a-Al$_{2}$O$_{3}$ with F coverage of 7.2 nm⁻², surface Al atom (bonded to F and 4 O, and to F of the adsorbate; 3.3 Å below the adsorbate-free surface's top heavy atom) beside intact adsorbed BF3, coverage 0.90 per nm² | r2SCAN ΔSCF on r2SCAN+rVV10 geometries (remark: its lab check passed, but had no case like this; one small patch, and a learned potential made the glass; the surface is metastable, as it has a lower form; a bond of the surface opens) | ΔBE(Al 2p3/2) vs. the substrate peak: 0.39 eV | initial-state contribution to the substrate-referenced aluminum 2p3/2 binding-energy shift: 0.23 eV | final-state (screening) contribution to the Al 2p3/2 binding energy shift from the substrate line: 0.16 eV